Q: What does DFT-r2SCAN give for HfPTi in P-62m (+1% axial strain in the [11-20] direction)?
A: The density of states within about 0.2 eV of the Fermi level is 0.868 states/eV per atom, the energy relative to the unstrained cell is 1.190 meV/atom and the uniaxial stress, positive in tension is 2.319 GPa.

Q: What does PBEsol+D3(BJ) give for BrClCuO2Sr2 in I4mm?
A: The density of states within about 0.2 eV of the Fermi level is 0.127 states/eV per atom.

Task: estimate the N12 result for CoFe4Ni2 in Fmm2 (biaxially strained by +3% in the (001) plane).
Answer: density of states within about 0.2 eV of the Fermi level 0.931 states/eV per atom, spin polarisation near the Fermi level -46.23 % and largest spin moment on one atom 2.593 μB

Q: What does DFT-PBEsol give for AlNiScZn in F-43m?
A: The density of states within about 0.2 eV of the Fermi level is 0.481 states/eV per atom, the mean Fermi velocity is 4.319 10⁵ m/s, the shear modulus (Hill average) is 51.36 GPa, the Young's modulus (Hill average) is 134.8 GPa, the elastic constant C11 is 159.0 GPa and the elastic constant C12 is 100.1 GPa.